Calculated properties

With LDA, we obtain for CaMg2Te3 (Cmcm) (remark: doubtful: it includes the strain energy of another functional's geometry) a ΔE_mix vs. P63mc MgTe and P63mc CaTe of 48.89 meV per atom.